Simulation summary

Formula; Space group; Case; Functional; Remark; Result
Cu2GaSe4Y; #121; fixed Cu2InGaSe4 cell; HSEsol; -; computed band gap Eg 2.16 eV
Mg2S2Sc2Se3; #164; -; MGGAC; -; harmonic average of the effective mass of holes over crystal directions 0.807 m_0
AgAlAu2; #8; -; PBEsol; doubtful: it relaxed to a cell whose proportions differ from the given one's by over 8%; mean atomic volume 16.3 Å³ per atom
Te2TlY; #166; -; r²SCAN; without LO-TO splitting; maximum zone-center phonon frequency (no LO-TO splitting) 174 cm^-1
AlIn2N5Y2; #166; -; MACE-MPA-0 (machine-learned potential); -; "elastic constant C44 81.70 GPa; Poisson's ratio νH in the Hill approximation 0.299; speed of sound (longitudinal, polycrystalline) 6.356 km/s; polycrystalline transverse sound velocity 3.402 km/s; Debye temperature derived from elastic moduli 483.9 K"
ScAlN2; P4/mmm; at 2 GPa; r²SCAN; -; (V − V0)/V0 -0.843 %
half-Heusler GePtTi; -; uniaxial strain ε = +0.75% along [110]; PET-OMAD-S (machine-learned potential); -; mean atomic volume 17.3 Å³ per atom
B3Nb; #166; -; MACE-MPA-0 (machine-learned potential); without LO-TO splitting; maximum zone-center phonon frequency (no LO-TO splitting) 770 cm^-1
GaMn6Si3Sn2; #65; external pressure of 8 GPa; LDA; -; computed band gap Eg 0.00 eV
Fe2H2OS2Sr2; #139; -; PBEsol; -; computed band gap Eg 0.00 eV
MgIr4Zn2Ga; P4/mmm; -; r²SCAN; -; bulk resistivity at room temperature 4.8 μΩ-cm
Mo2N3Ti2; #12; -; PBEsol; -; "lowest zone-center optical phonon frequency (negative if imaginary) 130.8 cm^-1; EPC constant λ 0.955; 300 K electron mean free path 2.135 nm"
BeCu2SiTe4; #82; -; r²SCAN; -; enthalpy of formation -0.21 eV/atom
ClCs5I4; #71; -; PBEsol; doubtful; harmonic average of the effective mass of holes over crystal directions 1.299 m_0
In2N4ScY; #166; -; PBEsol; -; mean atomic volume 12.6 Å³ per atom
BaO6OsRu; #149; -; HSE06; doubtful; computed band gap Eg 1.31 eV
Nb2Sn; Fmmm; -; TM; -; mean atomic volume 18.8 Å³ per atom
AuKS; #63; -; PET-OMat-S (machine-learned potential); doubtful: it relaxed to a cell whose proportions differ from the given one's by over 8%; enthalpy of formation -0.79 eV/atom
AgZnGaS3; Cm; -; optB88-vdW; -; enthalpy of formation -0.74 eV/atom
B2GaP3; #156; -; vdW-DF3-opt2; -; K0 122 GPa
AlBP2; #8; -; RPA@r2SCAN; -; enthalpy of formation -0.38 eV/atom
Heusler InPd2Ti; -; -; PET-OMAD-S (machine-learned potential); -; enthalpy of formation -0.60 eV/atom
AgInMgPd; #216; -; MS-B86bl; -; "DOS within ~0.2 eV of EF 0.292 states/eV per atom; mean magnitude of the group velocity on the Fermi surface 12.06 10⁵ m/s"
AgCdScSe3; #8; -; PBEsol; without LO-TO splitting; maximum zone-center phonon frequency (no LO-TO splitting) 288 cm^-1
Ti3ZnAl2; P4/mmm; -; r2SCAN+SOC; -; enthalpy of formation -0.38 eV/atom
CuAlGaO4; Imma; -; HSE06; -; enthalpy of formation -1.98 eV/atom
AgZr3; #223; -; TPSS; -; enthalpy of formation -0.03 eV/atom
Fe2O6Sr; #162; -; HSE06; "not the ground state; doubtful"; me* 2.43 m_0
Pb3S4Sn; #166; under biaxial strain of +1.2% in the (0001) plane; SevenNet-0 (machine-learned potential); without LO-TO splitting; maximum zone-center phonon frequency (no LO-TO splitting) 229 cm^-1
AgO2Pd; #47; under biaxial strain of +2% in the (001) plane; rev-vdW-DF2; -; mean atomic volume 14.0 Å³ per atom
Ca2PdPt; #225; -; TPSS; -; mean atomic volume 21.1 Å³ per atom
I4K3Rb; #65; -; LDA; -; me* 0.32 m_0